Computed values

According to r2SCAN shifted to the HSE06 gap, CuAl(SO4)2 (C2/m) has an onset of direct absorption at 1 per μm of 5.66 eV, a theoretical onset above band gap of 0.80 eV, an onset of direct absorption at 10 per μm of 7.11 eV, a direct absorption at 589 nm of 0.00 per μm and an efficiency of an ideal solar cell 0.5 μm thick by direct absorption of 0.0 %.
According to r2SCAN+rVV10 shifted to the HSE06 gap, C25H20Cl4O8S4Si (I-4) has an onset of direct absorption at 1 per μm of 4.11 eV, a theoretical onset above band gap of 0.07 eV, an onset of direct absorption at 10 per μm of 4.11 eV, a direct absorption at 589 nm of 0.00 per μm and an efficiency of an ideal solar cell 0.5 μm thick by direct absorption of 0.0 %.